According to r2SCAN with a full core hole, an O atom (neighbours Ga at 1.87 Å (which has 4 O), Ga at 1.98 Å (4 O), Zn at 2.05 Å (3 O), In at 2.18 Å (5 O); 2.54 Å from the defect) at an O vacancy (charge 0; the missing O was bonded to 2 In, 1 Ga and 1 Zn; nearest metals Zn at 1.7 Å, Ga at 1.7 Å, In at 2.4 Å, In at 2.4 Å and Ga at 3.3 Å) in amorphous 4:1:1 indium-gallium-zinc oxide (remark: such values missed their lab check; a learned potential made the glass) has an O K-edge XANES onset shift (same atom, with defect minus without) of -0.41 eV and an O K-edge XANES centroid shift (same atom, with defect minus without) of -0.07 eV.